Calculated properties

Q: What does SevenNet-l3i5 (machine-learned potential) give for TiNiCu2Al8 in P422 (+2.4% biaxial strain in the (110) plane, other dimensions held)?
A: The energy relative to the unstrained cell is 10.09 meV/atom and the mean in-plane stress, positive in tension is 4.173 GPa.

Q: What does GGA-PBEsol give for ScInO$_{3}$ in R3c (-2% biaxial strain in the (0001) plane)?
A: The energy relative to the unstrained cell is 10.30 meV/atom and the mean in-plane stress, positive in tension is -6.724 GPa.

Task: estimate the MACE-MPA-0 (machine-learned potential) result for zircon-type scandium phosphate in I4$_{1}$/amd (+1% biaxial strain in the (001) plane).
Answer: energy relative to the unstrained cell 1.236 meV/atom and mean in-plane stress, positive in tension 1.779 GPa

Q: What does SevenNet-0 (machine-learned potential) give for Tl$_{2}$TeCl$_{6}$ in Fm$\bar{3}$m (+1.5% biaxial strain in the (001) plane, other dimensions held)?
A: The energy relative to the unstrained cell is 1.034 meV/atom and the mean in-plane stress, positive in tension is 0.334 GPa.

Task: estimate the GGA-PBEsol result for GaP (gallium phosphide) in R$\bar{3}$m (+1.2% biaxial strain in the (0001) plane).
Answer: energy relative to the unstrained cell 3.175 meV/atom and mean in-plane stress, positive in tension 2.167 GPa

Task: estimate the PET-OMat-S (machine-learned potential) result for Nb$_{3}$W$_{2}$Mo in P3m1 (-0.8% uniaxial strain along [11-20]).
Answer: energy relative to the unstrained cell 0.502 meV/atom and uniaxial stress, positive in tension -1.193 GPa

Task: estimate the GGA-PBE result for ordered GaAs$_{0.5}$Sb$_{0.5}$ in Pmm2 (+2% biaxial strain in the (001) plane, other dimensions held).
Answer: energy relative to the unstrained cell 7.510 meV/atom and mean in-plane stress, positive in tension 2.212 GPa

Task: estimate the SevenNet-0 (machine-learned potential) result for CdGeAs$_{2}$ (cadmium germanium arsenide) in Amm2 (+1% biaxial strain in the (001) plane).
Answer: energy relative to the unstrained cell 0.421 meV/atom and mean in-plane stress, positive in tension 0.256 GPa

Q: What does MACE-MPA-0 (machine-learned potential) give for B$_{2}$NP in Cm (+1.5% biaxial strain in the (001) plane, other dimensions held)?
A: The energy relative to the unstrained cell is 5.269 meV/atom and the mean in-plane stress, positive in tension is 6.285 GPa.

Task: estimate the GGA-PBEsol result for ordered In$_{0.6}$Al$_{0.4}$As in Cm (+1.5% biaxial strain in the (001) plane).
Answer: energy relative to the unstrained cell 3.634 meV/atom and mean in-plane stress, positive in tension 1.485 GPa

Q: What does rev-vdW-DF2 give for ScGe$_{2}$SbS$_{5}$ in P3m1 (-2% biaxial strain in the (0001) plane)?
A: The energy relative to the unstrained cell is 6.912 meV/atom and the mean in-plane stress, positive in tension is -2.557 GPa.

Task: estimate the MACE-MPA-0 (machine-learned potential) result for Y$_{2}$PCl$_{3}$ in P4/mmm (-1.5% biaxial strain in the (100) plane).
Answer: energy relative to the unstrained cell 5.962 meV/atom and mean in-plane stress, positive in tension -2.425 GPa

Q: What does MACE-MPA-0 (machine-learned potential) give for ZrNbN$_{2}$ in P4/mmm (+2.4% biaxial strain in the (001) plane)?
A: The energy relative to the unstrained cell is 21.70 meV/atom and the mean in-plane stress, positive in tension is 11.60 GPa.

Q: What does PET-OMAD-S (machine-learned potential) give for MoReS$_{2}$Te$_{2}$ in Imm2 (+3% biaxial strain in the (001) plane)?
A: The energy relative to the unstrained cell is 9.364 meV/atom and the mean in-plane stress, positive in tension is 2.109 GPa.

Task: estimate the MACE-MPA-0 (machine-learned potential) result for LaYAl$_{2}$O$_{6}$ in I$\bar{4}$2m (-4.5% uniaxial strain along [001]).
Answer: energy relative to the unstrained cell 20.72 meV/atom and uniaxial stress, positive in tension -14.19 GPa

Q: What does GFN1-xTB (tight binding) give for ordered InAs$_{0.75}$P$_{0.25}$ in P$\bar{4}$3m (+2.4% biaxial strain in the (001) plane, other dimensions held)?
A: The energy relative to the unstrained cell is 11.18 meV/atom and the mean in-plane stress, positive in tension is 2.554 GPa.

Q: What does GGA-PBEsol give for chalcopyrite In$_{0.5}$Ga$_{0.5}$P (-1.5% biaxial strain in the (001) plane)?
A: The energy relative to the unstrained cell is 3.740 meV/atom and the mean in-plane stress, positive in tension is -1.749 GPa.

Q: What does SevenNet-l3i5 (machine-learned potential) give for α-SnCN$_{2}$H$_{5}$I$_{3}$ in Amm2 (-1.5% uniaxial strain along [010])?
A: The energy relative to the unstrained cell is 0.093 meV/atom and the uniaxial stress, positive in tension is -0.101 GPa.

Task: estimate the MACE-MPA-0 (machine-learned potential) result for ordered Sn$_{0.5}$Si$_{0.5}$O$_{2}$ in F222 (-3% biaxial strain in the (001) plane).
Answer: energy relative to the unstrained cell 6.834 meV/atom and mean in-plane stress, positive in tension -2.038 GPa

Q: What does GGA-PBEsol give for Ta5NbN6 in Cm (+3% uniaxial strain along [100])?
A: The energy relative to the unstrained cell is 13.57 meV/atom and the uniaxial stress, positive in tension is 12.72 GPa.

Task: estimate the rigid-ion Morse (force field) result for rutile tin dioxide in P4$_{2}$/mnm (+2% biaxial strain in the (001) plane, other dimensions held).
Answer: energy relative to the unstrained cell 13.75 meV/atom and mean in-plane stress, positive in tension 8.749 GPa

Q: What does SevenNet-l3i5 (machine-learned potential) give for orthorhombic nickel germanide in Pnma (+3.38% shear strain between [001] and [010])?
A: The energy relative to the unstrained cell is 2.186 meV/atom and the shear stress is 1.519 GPa.

Task: estimate the LDA result for TlInGeCl3I3 in R3m ((0001)-plane biaxial strain: -3%).
Answer: energy relative to the unstrained cell 7.795 meV/atom and mean in-plane stress, positive in tension -1.492 GPa

Task: estimate the SevenNet-0 (machine-learned potential) result for ordered W$_{0.125}$Mo$_{0.875}$N in Cm (+3% biaxial strain in the (010) plane).
Answer: energy relative to the unstrained cell 33.35 meV/atom and mean in-plane stress, positive in tension 16.90 GPa